hafnon (HfSiO4), Al_Si center, charge 0, spin 1/2, about Cs symmetry, nucleus: O with 1 Si at 1.63 Å and 2 Hf at 2.12 to 2.27 Å, 2.8 Å from the atom with the most spin, mean of 2 alike
functional: PBEsol on HSE06 geometries
remark: a lower, rearranged state exists
isotropic ¹⁷O hyperfine constant A_iso: -2.13 MHz
uniaxial hyperfine constant b of the oxygen-17 nucleus (A∥ = a + 2b): -5.19 MHz
¹⁷O quadrupole coupling constant: -2.38 MHz
Voronoi spin population of the atom: 0.031 electrons

alpha-Al2O3 (R-3c), C on O's site, charge +1, spin 1/2, about C1 symmetry, nucleus: Al with 5 O at 1.85 to 2.00 Å and 1 C at 2.06 Å, 2.06 Å from the atom with the most spin
functional: HSE06
remark: this charge is never the stable one; the isotropic part lacks core polarization
smallest-magnitude principal component of A(²⁷Al): 39.7 MHz
²⁷Al principal hyperfine constant A_ii (middle in magnitude): 40.2 MHz
largest-magnitude principal component of A(²⁷Al): 62.5 MHz

the reaction CHCHC* → CHCC* + H* on Si-terminated C49-TiSi2(021) (axes a < c < b)
functional: rev-vdW-DF2
remark: this method missed its lab check; a much lower path may exist
activation barrier relative to the adsorbed reactant: 1.53 eV

ordered Sc0.125Al0.875N (Cm), Zn_Sc center, an ordered alloy, in the growth that favours it most, with chemical potentials relative to the elements of 0 eV for Zn and -3.33 eV for Sc
functional: r2SCAN with HSE06 band edges
remark: the host itself is unstable; the chemical potentials are unsure; an unsure finite-size correction; not checked against measurements
formation energy (charge +3, Fermi level at VBM): 1.56 eV

Dy-doped wurtzite GaN with Dy on 4.17% of cation sites, stress-free, one quasi-random Ga46Dy2N48 cell
functional: PBEsol
remark: not checked against measurements
open-circuit LA velocity along c, v_L^D: 7.53 km s⁻¹

Σ9 (114)[1-10] symmetric tilt boundary in fcc Au
functional: RPBE
remark: the same calculation in r2SCAN missed its lab check; a lower structure may exist; may depend on the cell's size
grain boundary energy per unit area: 0.230 J/m2

the reaction [CH3][N]1[Si]2[N]([CH3])[C]12[CH3]* → cyclo[C(CH3)(NCH3)N(CH3)Si]* on Ru(10-11)
functional: harmonic transition-state theory on r2SCAN+rVV10//rev-vdW-DF2
remark: the same calculation in rev-vdW-DF2 missed its lab check on barriers; a bond is so stretched that an adsorbate may be little more than its pieces; further bonds break past the saddle
log₁₀ of the forward rate constant k_f (s⁻¹) at 200 °C: 11.8
log₁₀ of the forward rate constant k_f (s⁻¹) at 300 °C: 12.4
log₁₀ of the forward rate constant k_f (s⁻¹) at 400 °C: 12.9

single Al-for-Co substitution 0.1 Å under the mixed Co–Si termination of CoSi(100)
functional: rev-vdW-DF2
remark: this method missed its lab check on pure metals; the clean slab may be magnetic
reaction energy for substituting Al for Co, consuming solid Al and forming ferromagnetic solid Co: 0.32 eV

MoNI* → MoI* + N* on the Mo/N-terminated β-Mo2N(001) surface
functional: optB88-vdW//rev-vdW-DF2
remark: this method puts whole depositions too far uphill
surface reaction energy ΔE, each adsorbate in its own cell: 0.50 eV

clean (110) facet of W, reaction [C2H3O2]* + MoF6 → F* + [C2H3O2]MoF5* at a full inhibitor layer of acetic acid (bound by AcOH → C2H3O2* + ½ H2; 7.4 per nm²), 1.48 nm² cell
functional: r2SCAN+rVV10
remark: not checked against measurements; the adsorbed precursor is ionized, so this holds only at about one per cell
E_a from the adsorbed state: 3.17 eV

gas-phase reaction Ge(OtBu)4 + H2O → Ge(OH)(OtBu)3 + tBuOH
functional: r2SCAN-D4//PBE0-D3(BJ)
remark: not checked against measurements
enthalpy of reaction at 298 K: 5.5 kJ/mol

[HfF2(OH)3(H2O)]⁻ in aqueous solution, octahedral, singlet
functional: ωB97M-V/SMD//B3LYP-D4 with 12 explicit outer waters
net IAO charge on the outer-sphere waters: -0.26 e